First-principles data

crystal; space group; system; theory; remark; result
CHCN* dissociation into CH* and CN* on the Hf/N-terminated HfN(100) surface; -; -; rev-vdW-DF2; "this method missed its lab check; the barrier may be too low, as DFT didn't follow the whole path"; activation energy from the adsorbed reactant 2.53 eV
bare Ir(111) surface; -; ordered monolayer of the sulfonic acid C12H26O3S (R-SO3H → RSO3* + ½ H2, R = dodecyl), areal density 5.24 nm⁻², 1-molecule supercell; BEEF-vdW on rev-vdW-DF2 geometries; "this kind of calculation missed its lab check; such changes were mostly too negative"; work function shift relative to the uncoated surface -3.28 eV
an intermediate of the gas-phase ligand exchange WOF4 + BCl3 → WOClF3 + BCl2F; -; singlet, with both the old and the new bonds; ωB97X-D3(BJ); -; "r(W–F) of the scissile bond 2.05 Å; W–F Mayer BO (bond cleaved in the reaction) 0.48; r(B–Cl) of the scissile bond 1.92 Å; B–Cl Mayer BO (bond cleaved in the reaction) 0.88; W-Cl bond distance (bond that forms during the reaction) 2.64 Å; bond order (Mayer) of the W–Cl bond formed on going from reactants to products 0.42"
zinc-blende GaAs; F-43m; Te on As's site next to a vacancy of Ga, charge -1, spin 1/2, about Cs symmetry, nucleus: As with 3 Ga at 2.45 Å, with the most spin; DD-PBE0 on HSE06 geometries; "sensitive to the k-mesh; the isotropic part lacks core polarization"; "isotropic hyperfine coupling to arsenic-75 275 MHz; b(⁷⁵As) (anisotropic hf term, A∥ = a + 2b) 126 MHz"